GFN1-xTB (tight binding) run on C5 Ge1 Si6 (P3m1, No. 156) finished: N(E) within ~0.4 eV of EF = 0.186 states/eV per atom
r2SCAN meta-GGA run on Mg14AlSb (P-6m2) finished: N(E) within ~0.4 eV of EF = 0.370 states/eV per atom
DFT (PBEsol) run on B-phase vanadium dioxide, [010], [001] shear strain component = +5.4% finished: N(E) within ~0.4 eV of EF = 0.432 states/eV per atom, spin polarization near EF = 82.10 %, maximum local spin moment = 0.790 Bohr magnetons, strain-induced change in total energy = 6.543 meV atom⁻¹, shearing stress = 3.516 GPa
DFT (PBEsol) run on In1 Pt8 Sb1 Sc2 (R3m, No. 160), at 3 GPa finished: N(E) within ~0.4 eV of EF = 0.480 states/eV per atom
DFT (PBE) run on Hf2 Nb1 O8 Zr1 (P2, No. 3) (remark: doubtful) finished: N(E) within ~0.4 eV of EF = 0.342 states/eV per atom
DFT (PBE) run on Ba3ZrNbSnO9 (Amm2) (remark: doubtful) finished: N(E) within ~0.4 eV of EF = 0.216 states/eV per atom
DFT (PBEsol) run on Co10 Fe2 Mn2 Ni1 Pd1 (I4/mmm, No. 139) finished: N(E) within ~0.4 eV of EF = 1.356 states/eV per atom, spin polarization near EF = -4.82 %, maximum local spin moment = 2.699 Bohr magnetons
DFT (PBEsol) run on Hg3 Mg3 S5 Se1 (P3m1, No. 156), in the unit cell of Mg3Pb3S5Se finished: N(E) within ~0.4 eV of EF = 0.165 states/eV per atom
DFT (PBE) run on C2 Mo1 Si1 (Amm2, No. 38), Pm site ordering, fraction of unlike pairs = 67% finished: N(E) within ~0.4 eV of EF = 0.654 states/eV per atom, relative energy vs. R3m ordering = 132.1 meV atom⁻¹
DFT (PBE) run on Bi2 Rh1 (P21/c, No. 14) finished: N(E) within ~0.4 eV of EF = 0.353 states/eV per atom
DFT (PBEsol) run on O4 Zn3 (Fd-3m, No. 227) finished: N(E) within ~0.4 eV of EF = 0.813 states/eV per atom
r2SCAN meta-GGA run on Ti3Cu2Al (Pmmn), +0.8% uniaxial strain along [010] finished: N(E) within ~0.4 eV of EF = 0.529 states/eV per atom
DFT (PBEsol) run on Co1 Ru1 (R-3m, No. 166) finished: N(E) within ~0.4 eV of EF = 1.394 states/eV per atom, maximum local spin moment = 1.363 Bohr magnetons
DFT (PBEsol) run on Hf1 Nb1 O8 Ti2 (Pmmm, No. 47), at 16 GPa finished: N(E) within ~0.4 eV of EF = 0.363 states/eV per atom
r2SCAN meta-GGA run on ordered Zr0.25Ti0.75Si (Cmc21, No. 36), biaxial ε∥ = -1.5%, (100) plane finished: N(E) within ~0.4 eV of EF = 0.340 states/eV per atom, strain-induced change in total energy = 6.259 meV atom⁻¹, average in-plane stress (σxx + σyy)/2 (tensile > 0) = -4.563 GPa
DFT (PBEsol) run on MgCo6Ge6 (P6/mmm), -3% biaxial strain in the (0001) plane finished: N(E) within ~0.4 eV of EF = 0.584 states/eV per atom, average in-plane stress (σxx + σyy)/2 (tensile > 0) = -12.48 GPa
PBE+D3(BJ) run on In2B4N3P3 (Cm) finished: N(E) within ~0.4 eV of EF = 0.173 states/eV per atom
rVV10+SOC run on Mo1 N3 W2 (P3m1, No. 156) finished: N(E) within ~0.4 eV of EF = 0.683 states/eV per atom
DFT (PBEsol) run on Fe3 Li3 O8 Pd1 (R-3m, No. 166) (remark: doubtful: two programs disagree under PBEsol) finished: N(E) within ~0.4 eV of EF = 0.407 states/eV per atom
AM05 run on Si2 Ta1 Ti1 (Pmm2, No. 25), at 2.5 GPa finished: N(E) within ~0.4 eV of EF = 0.533 states/eV per atom
rSCAN run on Nb4 P8 Pd3 (P-4m2, No. 115), at 12 GPa finished: N(E) within ~0.4 eV of EF = 0.371 states/eV per atom
DFT (PBEsol) run on LuMn4Al8 (I4/mmm), at 4 GPa finished: N(E) within ~0.4 eV of EF = 0.624 states/eV per atom
RPBE run on Fe4 La1 P12 (Im-3, No. 204), under uniaxial strain of -0.8% in the [111] direction finished: N(E) within ~0.4 eV of EF = 0.305 states/eV per atom
DFT (PBE) run on Al8 Ni4 Y1 (I4/mmm, No. 139) finished: N(E) within ~0.4 eV of EF = 0.365 states/eV per atom